DFT results

At the r2SCAN meta-GGA level, Nb substituting for Hf in MnHfF6 (space group Fm-3m) (1 in 4) shows a unit cell dimension a of 8.196 Å, an average distance from the impurity site to the 6 nearest atoms of 1.987 Å and a volume change per atom of -0.471 %.
According to r2SCAN meta-GGA, Ag7AlAuGeSb (space group Cm) has a V/N of 17.9 Å3/atom.
According to HSE06 hybrid DFT, Ti on the Ta site (TiTa) (next to 6 Al and 6 Ta) in AlTa2 (space group I41/amd) (substitution level 1/16) has a substitution energy E_sub of -0.21 eV.
According to r2SCAN+SOC, a CHf2N(1 1 0) slab (space group P4/nmm) (4.6 Å thick film) (remark: doubtful: it includes the strain energy of another functional's geometry) has a surface formation energy of 1.89 J m⁻².
According to r2SCAN meta-GGA, Al substituting for Ge in Pd6Ge2As (space group P31m) (1 in 12) has a substitution energy E_sub of -1.18 eV.
According to HSE06 hybrid DFT, O8SnZr3 (space group I-42m) has a formation energy per atom of -3.06 eV per atom.
At the PET-MAD-S 1.6 (machine-learned potential) level, Cu3La2Si (space group P63/mmc) shows a formation energy per atom of -0.35 eV per atom.
At the HSE06 hybrid DFT level, a (11-20) thin film of CoIn2NiSb2 (around 9 Å thick, {110} surface in the parent cubic setting, substitutional Ag on the outermost Co sites) (remark: doubtful) shows a work function Φ of 4.25 eV.
According to r2SCAN+D3(BJ), Hg7BiO8 (space group P1) (middle pair) has a minimum Bi–Bi separation of 4.364 Å.
At the DFT-LDA level, a CrRh2Te4(0 0 1) slab (space group C2/m) (11.8 Å thick film) (remark: doubtful: it includes the strain energy of another functional's geometry) shows a surface formation energy of 1.20 J m⁻².
According to PET-MAD-S 1.6 (machine-learned potential), neutral antisite Se on the Te sublattice (SeTe) (site 1 of 3) in ordered PbSe0.25Te0.75 (space group Pm) (32-atom cell, chemical potentials of the pure elements) has a defect formation energy of -0.25 eV.
According to PET-OMat-S (machine-learned potential), a neutral Y self-interstitial (Y(i)) in CN3Y8 (space group R-3m) (48-atom cell, chemical potentials of the pure elements) has a defect formation energy of 4.18 eV.